Calculated properties

Crystal & Symmetry & System & Theory & Remark & Step dipole moment per period (positive if it lowers the work function) [D] \\
\hline
CoSi$_{2}$ & - & close-packed B-type step (triangular microfacet) on the (111) surface, fluorite phase, stoichiometric monolayer step from vicinal (110), unreconstructed 4.3 Å terraces topped by an intact Si-Co-Si triple layer, PBEsol-preferred edge termination at the middle of the chemical potential range, its most undercoordinated atom Co with 6 neighbors & RPBE on rescaled PBEsol geometries & such dipoles came out smaller than the few measured ones & 0.113 \\
NiAl & Pm$\bar{3}$m & step along [011] on the Al-terminated (100) surface, from the stepped (2 $\bar{1}$ 1) surface with 4.0 Å wide terraces, stoichiometric unreconstructed steps one layer high, edge termination most favoured by PBEsol at the middle of the chemical potential range, with 6-coordinate Al as its most undercoordinated atom & r2SCAN+rVV10 on rescaled PBEsol geometries & rough, as it depends on the slab's thickness; such dipoles came out smaller than the few measured ones & -0.007 \\
TiN & Fm$\bar{3}$m & A step, running along a close-packed direction and exposing a square microfacet, on N-terminated (111) terraces, unreconstructed single-layer step, vicinal (335) surface, terrace width 9.5 Å, most stable edge termination in PBEsol at mid-range chemical potentials, lowest-coordinated atom 3-fold N, deficit of 0.33 N atoms per period relative to bulk plus terraces & LDA on rescaled PBEsol geometries & such dipoles came out smaller than the few measured ones & 0.989 \\
Mo & Im$\bar{3}$m & [1$\bar{1}$0]-oriented step edge on the (110) face, vicinal model: unreconstructed (9 9 $\bar{2}$), single-height steps, terrace width = 14.1 Å & RPBE on rescaled PBEsol geometries & such dipoles came out smaller than the few measured ones & 0.337 \\
NiSi$_{2}$ & - & close-packed B-type step (triangular microfacet) on the (111) surface, fluorite structure, unreconstructed, terrace ending in a whole Si-Ni-Si layer, one layer high, from the vicinal (331) surface with terraces 7.7 Å wide, third lowest-energy edge termination in PBEsol at midway chemical potentials, whose least coordinated atom is Si with 4 neighbours, with 1 more Si atom per period than the crystal and its terraces would have & PBEsol & such dipoles came out smaller than the few measured ones & -0.305 \\
RuAl & Pm$\bar{3}$m & [1$\bar{1}$0]-oriented step edge on the (110) face, vicinal (5 5 $\bar{1}$), terrace width = 14.9 Å, step height = 1 layer, unreconstructed, minimum-energy edge termination (PBEsol, midpoint μ), CN_min = 7 (Al), Al excess vs bulk + terraces = 0.5 atoms/period & LDA on rescaled PBEsol geometries & such dipoles came out smaller than the few measured ones & 0.111 \\
MoSi$_{2}$ & - & [1$\bar{1}$0]-oriented step edge on the (110) face, C11b structure, unreconstructed, one layer high, from the vicinal (1 1 -1) surface with terraces 7.8 Å wide, lowest-energy edge termination in PBEsol at midway chemical potentials, whose least coordinated atom is Si with 5 neighbours, with 1 more Si atom per period than the crystal and its terraces would have & RPBE on rescaled PBEsol geometries & such dipoles came out smaller than the few measured ones & -0.217 \\
Ir & Fm-3m & step along [011] on the (100) surface, unreconstructed, one layer high, from the vicinal (11 -1 1) surface with terraces 14.9 Å wide & PBEsol & such dipoles came out smaller than the few measured ones & 0.127 \\
Al$_{3}$Sc & - & close-packed B-type step (triangular microfacet) on the (111) surface, L12 structure, unreconstructed, one layer high, from the vicinal (332) surface with terraces 13.3 Å wide, lowest-energy edge termination in PBEsol at midway chemical potentials, whose least coordinated atom is Al with 7 neighbours, with 0.33 fewer Sc atoms per period than the crystal and its terraces would have & LDA on rescaled PBEsol geometries & such dipoles came out smaller than the few measured ones & 0.298 \\
Ru & P6$_{3}$/mmc & [0001]-oriented step edge on the (10$\bar{1}$0) face, one-layer step derived from non-reconstructed vicinal (6$\bar{1}$$\bar{5}$0), 14.8 Å terraces capped by a narrowly spaced plane pair, energetically preferred edge termination at the PBEsol level, its lowest-coordination site being Ru with 7 nearest neighbors & LDA on rescaled PBEsol geometries & such dipoles came out smaller than the few measured ones & 0.225 \\
Cu & Fm$\bar{3}$m & [001]-oriented step edge on the (110) face, vicinal model: unreconstructed (210), single-height steps, terrace width = 3.8 Å & LDA on rescaled PBEsol geometries & such dipoles came out smaller than the few measured ones & 0.029 \\
Ta & Im$\bar{3}$m & [1$\bar{1}$1]-oriented step edge on the (110) face, vicinal model: unreconstructed (3 2 $\bar{1}$), single-height steps, terrace width = 6.7 Å & RPBE on rescaled PBEsol geometries & such dipoles came out smaller than the few measured ones & 0.345 \\